Computed values

compound & space group & functional & remark & E_form [eV/atom] & measured \\
\hline
intermetallic Pt₄PdCu₇ & P3̄m1 & SevenNet-l3i5 (machine-learned potential) & - & -0.1 & - \\
intermetallic CaSc₄Pd₅ & P4/mmm & DFT-LDA & doubtful: it includes the strain energy of another functional's geometry & -0.9 & - \\
PbBiO₂F & P2₁/m & MS-B86bl & doubtful: it includes the strain energy of another functional's geometry & -1.3 & - \\
titanium nickel germanide TiNiGe₂ & P4/nmm & AM05 & doubtful: it includes the strain energy of another functional's geometry & -0.5 & - \\
intermetallic NbRhNi & Amm2 & MACE-MPA-0 (machine-learned potential) & - & -0.3 & - \\
aluminum indium antimonide AlIn₅Sb₆ & P31m & r2SCAN meta-GGA & - & -0.2 & - \\
In₅As₂Sb₃ & Imm2 & MACE-MPA-0 (machine-learned potential) & - & -0.2 & - \\
tantalum carbide Ta₂C & Pnma & LAK & doubtful: it includes the strain energy of another functional's geometry & -0.7 & Ta2C (P-3m1): formation enthalpy -51 kcal/mol (298 K) \\
Zn2Ga2N2SO & Pm & HSE06 hybrid DFT & - & -0.7 & - \\
intermetallic Sc₅Pd₄Au & P4/mmm & DFT-LDA & doubtful: it includes the strain energy of another functional's geometry & -0.9 & - \\
Ta4Rh5In & P4/mmm & MACE-MPA-0 (machine-learned potential) & - & -0.5 & - \\
niobium molybdenum tungsten selenide NbMoWSe₆ & Cm & vdW-DF2 & doubtful: it includes the strain energy of another functional's geometry & -0.5 & - \\